Computed values

Mo3Al [Pm-3n], Sc on Mo's site, rich limits set by the pure elements or spontaneous vacancies, ignoring other compounds / PBEsol on r2SCAN geometries (remark: not checked against measurements) / solution energy of Sc under Mo-rich conditions, relative to bulk Sc 0.49 eV / solution energy of Sc under Al-rich conditions, relative to bulk Sc 0.17 eV
Ru(0001) covered by a quarter monolayer of hcp-hollow O in a (2×2) structure, band of the up-and-down vibration of H bonded to three Ru (2 modes per cell) at the reacting site after the step H2 → H* + H* (H2 dissociates at a bond to H), in-plane cell area of 1.0 nm² / r2SCAN+rVV10 (remark: not checked against measurements; the product may have lower forms) / infrared intensity per cell for polarization perpendicular to the surface 0.6 km/mol
gas-phase dissociation GaMe2(hmds) → GaMe(hmds) + CH3, hmds: bis(trimethylsilyl)amido / PBE0-D3(BJ)//ωB97X-D3(BJ) (remark: not checked against measurements) / bond dissociation energy D_0 3.13 eV
amorphous SiO$_{2}$ capacitor with TaN(001) electrodes and 4.0 excess O atoms per nm², O atom (bonded to 1 Si at 1.64 Å and 1 Ta at 1.91 Å with an angle of 134°; 2.5 Å from the defect's centre; 2.0 Å into the amorphous SiO2 from the electrode's outer plane) at an O vacancy (3.9 Å into the amorphous SiO2 from the electrode's outer plane) in a stack / PBEsol ΔSCF on r2SCAN geometries (remark: atoms' shifts narrowly missed their lab check; one small model of the interface) / defect-induced shift in the O 1s binding energy of the same atom 0.13 eV / initial-state contribution to the O 1s core-level shift relative to the same atom without the defect 0.26 eV / core-hole screening contribution to the O 1s shift with respect to the same atom in the absence of the defect -0.13 eV
tungsten mononitride (WN) [Pm-3m], interstitial Cl (Cl$_{\mathrm{i}}$) diffusion, host N pushed off its site and replaced by Cl in the relaxed initial state / r2SCAN + harmonic transition-state theory (remark: not checked against measurements; the lowest interstitial has a host atom off its site, which may take a high barrier to reach; in the undisturbed crystal it would dissolve less, bind to vacancies much more strongly and perhaps move faster; one saddle of the network is mostly a move of host atoms, with an assumed prefactor; a lower path may have been missed) / base-10 logarithm of the diffusivity D (m²/s) at 100 °C -85.2 / base-10 logarithm of the diffusivity D (m²/s) at 400 °C -50.8 / base-10 logarithm of the diffusivity D (m²/s) at 800 °C -34.8 / Arrhenius activation energy E$_{a}$ of diffusion at 400 °C 5.72 eV / log10 D$_{0}$ (D$_{0}$ in m²/s, T = 400 °C) -8.0
clean monoclinic HfO$_{2}$(-111) slab, Cl atom (in Cl3Si; bonded to Si, and to Hf of the surface) of the adsorbed product of the step SiCl4 → SiCl3* + Cl*, adsorbed at an areal density of 0.76/nm² / HSE06 ΔSCF on r2SCAN+rVV10 geometries (remark: not checked against measurements; the product may have lower forms) / ΔBE(Cl 2p3/2) vs. Cl bonded to Si in SiCl$_{4}$(g) -1.08 eV
α-cristobalite SiO$_{2}$(101) surface with 4.9 single silanol groups per nm², band of the Si-O stretch of OH bonded to Si (mixed with the bend of OH bonded to Si; motion of the slab's own bonds; the higher in wavenumber of 2 such; 2 modes per cell) at the reacting site after the step O-H* + SiMe3(OMe) → O-SiMe2(OMe)* + CH4, in-plane cell area of 1.6 nm² / GGA-PBEsol (remark: not checked against measurements; the product may have lower forms) / infrared intensity per cell for polarization perpendicular to the surface 7.6 km/mol
non-crystalline InGaZnO$_{4}$ formed by cooling at 270 kelvin per picosecond, In atom (neighbours O at 2.07, 2.16, 2.18, 2.33 and 2.34 Å; H at 1.88 Å; nearest metal Ga at 2.96 Å; 1.88 Å from the defect) at an O vacancy holding one H (charge 0; as H on metal; the missing O was bonded to 2 In and 1 Ga; nearest metals In at 2.0 Å, In at 2.1 Å, Ga at 2.2 Å, Ga at 3.4 Å and In at 3.5 Å) / r²SCAN (remark: not checked against measurements; a learned potential made the glass; the structure isn't a minimum in HSE06; this method's Ga and In couplings were 30 to 70% too small in two measured radicals; the isotropic part lacks core polarization; this form is never the stable one in HSE06) / Fermi contact term for ¹¹⁵In 781 MHz / smallest-magnitude principal value of the ¹¹⁵In hyperfine tensor 739 MHz / principal ¹¹⁵In hyperfine coupling constant of intermediate magnitude 740 MHz / principal ¹¹⁵In hyperfine coupling constant of greatest magnitude 862 MHz
clean (001)-oriented C54 TiSi$_{2}$ surface, C atom (bonded to 3 H and N; one of 4 alike) of intact adsorbed Hf(NEtMe)4, adsorbed at an areal density of 0.64/nm² / r2SCAN ΔSCF on r2SCAN+rVV10 geometries (remark: its lab check passed, but had no case like this; the thin slab distorts; the surface is metastable, as it has a lower form) / C 1s core-level binding energy relative to E$_{F}$ (calibrated against one experimental peak) 285.60 eV
O2 adsorbed on bare tetragonal SrTiO3(001), TiO2-ended, coverage 0.83 per nm², intact / r2SCAN+rVV10 (remark: the real surface's reconstruction is left out) / substrate deformation energy E$_{def}$,sub 0.01 eV / E$_{def}$(adsorbate) 0.00 eV / adsorbate-surface interaction energy E$_{int}$ at the adsorbed geometry -0.26 eV / nonlocal dispersion contribution to the adsorption energy -0.10 eV / ΔZPVE upon adsorption 0.02 eV / highest harmonic ν̃ of the adsorbate 1613 cm⁻¹
substitutional magnesium on an ruthenium site in a-Ru$_{72}$B$_{28}$, arithmetic mean over sites / RPBE on r2SCAN geometries (remark: the same calculation in r2SCAN missed its lab check; a learned potential made the glass; some hops differ from the host atom's; only 1 site gave a value; sites were chosen for an easy hop of the host's atom) / Q − Q$_{self}$ for the vacancy hop, with Ru as the self-diffusing atom (barrier difference less binding) -1.52 eV
a-InGaO (In:Ga = 1:2), O atom (bonded to 2 In and 2 Ga; 3.54 Å from the defect) at an O vacancy with one H 2.7 Å away (charge -1; as H on metal; the missing O was bonded to 1 In and 2 Ga; the metals nearest to the vacant site are Ga at 0.8 Å, In at 2.3 Å, Ga at 2.8 Å, Ga at 3.2 Å and Ga at 3.5 Å) / HSE06 on r2SCAN geometries (remark: such values missed their lab check; a learned potential made the glass; metals trap two of the electrons, and in HSE06 such forms are almost never as stable as charge +1) / NQCC C_Q for ¹⁷O -2.41 MHz
F/AlN(0001) at θ = 0.75 F per surface Al, surface Al atom (bonded to F and 3 N; 1.7 Å below the adsorbate-free surface's top heavy atom) beside intact adsorbed InMe3, adsorbed at an areal density of 1.00/nm² / PBEsol ΔSCF on r2SCAN+rVV10 geometries (remark: its lab check passed, but had no case like this; the slab has an unscreened polarization field; partly dissociated, with a bond stretched by over 18%; the slab's own field lowers the top's lines by roughly 0.55 eV against the substrate's; at best metastable, as a reacted form is lower; a bond of the surface opens) / E$_{B}$(Al 2p3/2) − E$_{B}$(substrate Al 2p3/2) -0.48 eV
a C vacancy near the interface of SiO2 on 4H-SiC(11-20), 2.3 Å into the 4H-SiC from interface 1, at a site bonded to 4 Si / TASK (remark: one site in one model; one charge is only metastable; the carrier is trapped on other atoms nearby; involves a charge that breaks a bond of the interface's own; the same calculation in HSE06 missed its lab check) / (+2/+1) charge transition level above the VBM of 4H-SiC -0.36 eV
adsorbate-free Cu(111), one impact of a neutral 50 eV Ar atom, configuration of maximum force on the projectile, approach at 75° from perpendicular, extrapolated incoming path passing two first-layer Cu atoms at 1.68 and 0.98 Å, target temperature 0 K / PBEsol on r2SCAN geometries (remark: not checked against measurements; one trajectory, not a mean) / potential energy U, with U = 0 for the slab at rest and the projectile infinitely far away 3.93 eV
gaseous GaCl2(hmds), name: (bis(trimethylsilyl)amido)dichlorogallium / B2GP-PLYP-D3(BJ)//ωB97X-D3(BJ) / vertical ionization potential 9.05 eV
InAl$_{3}$As$_{4}$ [P-43m], Nb replacing In, alloy with an ordered atomic arrangement / r²SCAN / niobium Bader net charge at a total defect charge of +2 1.49 e / niobium Bader net charge at a total defect charge of +1 1.39 e / niobium Bader net charge at a total defect charge of 0 1.23 e
HfO$_{2}$/SiO$_{2}$ on (001) Si$_{0.75}$Ge$_{0.25}$ coherently strained to silicon, Si atom (bonded to 2 H at 1.48 to 1.49 Å, 1 O at 1.64 Å and 1 Ge at 2.39 Å; bonded to the added H; 0.1 Å into the amorphous SiO2 from the Si0.75Ge0.25/SiO2 interface at the channel's lower face) at interstitial H (charge +1; 1.4 Å into the amorphous SiO2 from the Si0.75Ge0.25/SiO2 interface at the channel's lower face) in a stack / PBEsol ΔSCF on HSE06 geometries (remark: atoms' shifts narrowly missed their lab check; one small model of the interface; the alloy is an ordered stand-in; not converged with the cell's size; the frozen core made Si's shifts 12% too large in test molecules) / defect-induced shift in the Si 2p binding energy of the same atom 0.14 eV / initial-state contribution to the Si 2p core-level shift relative to the same atom without the defect 0.15 eV / core-hole screening contribution to the Si 2p shift with respect to the same atom in the absence of the defect -0.01 eV
CaMgSi$_{2}$O$_{6}$ with an amorphous structure, one H2 molecule, at one cell's bottleneck, in a ring of 4 Ca, 1 Mg, 1 Si and 6 O atoms, centred 1.93 Å from the nearest atom of the undisturbed glass, closest contact H to O 2.01 Å, at the transition state / r2SCAN+rVV10 (remark: a learned potential made the glass) / highest harmonic frequency of the guest (host atoms fixed) 4300 cm⁻¹ / harmonic vibrational frequency of the guest's 2nd highest mode with the glass atoms frozen 1100 cm⁻¹ / 3rd highest harmonic vibrational wavenumber of the guest in the rigid glass 940 cm⁻¹ / guest harm. vib. freq. (4th highest, glass fixed) 630 cm⁻¹ / guest harm. vib. freq. (5th highest, glass fixed) 510 cm⁻¹
a-InZnO (In:Zn = 1:2), Zn atom (bonded to 5 O at 1.91 to 2.40 Å), pristine structure from quench run 3 / HSE06 on r2SCAN geometries (remark: such values missed their lab check; a learned potential made the glass) / nuclear quadrupole coupling constant C_Q of ⁶⁷Zn -19.8 MHz
Hf-N bond scission of Hf(NH$_{2}$)$_{3}$-NHHf(NH$_{2}$)$_{3}$ by H$_{3}$PO$_{4}$ in water, as a cluster model of nitrogen-rich Hf nitride, pathway with the entering group first bound to the metal, at 1 M etchant with 3 more explicit waters / r2SCAN-D4/SMD//B3LYP-D4 (remark: this method missed its lab check; the change with temperature is unreliable; the metal has fewer neighbors than in many solids, so may react far more easily than its film; the metal may hold too few waters; ωB97M-V's barriers on metals are below measured ones; forms with a further bridge, which can be much lower, were left out) / log10 of the Eyring rate constant per bond (s⁻¹) at 80 °C and 1 M etchant 2.4 / log10 of the Eyring rate constant per bond (s⁻¹) at 160 °C and 1 M etchant 4.4
titanium-doped P6₃mc ZnO with 1.39% substitution on the zinc sublattice (5.9×10²⁰ dopant atoms/cm³), periodic charge-neutral doping, pristine r2SCAN lattice constants, SOC not included / TASK on r2SCAN geometries (remark: not checked against measurements) / number of free electrons per dopant atom 2
defect complex of an oxygen vacancy and an added selenium atom near the a-SiO$_{2}$/a-InGaZnO$_{4}$ heterointerface, at a depth of 1.3 Å in amorphous InGaZnO$_{4}$ from interface 1 / HSE (remark: one site in one model; a metastable level; the glass itself may hold the carrier; includes a wider rearrangement of the stack; an unsure charge correction; this method missed its lab check) / thermodynamic charge-state transition energy (+4/+3) measured from the valence band top of amorphous InGaZnO$_{4}$ 2.60 eV
Σ9 (114)[1-10] symmetric tilt bicrystal of bcc Mo with interstitial N at the grain boundary, 0.21 nm² of GB area per N atom, stretched perpendicular to the GB plane at 0 K, in-plane lattice parameters fixed, bicrystal of 36 sites, 4.5 Å minimum width, GBs 14 Å apart, strain measured from the undoped bicrystal length, tension taken as positive / RPBE (remark: not fully relaxed) / axial stress at an applied strain of 18% 14.5 GPa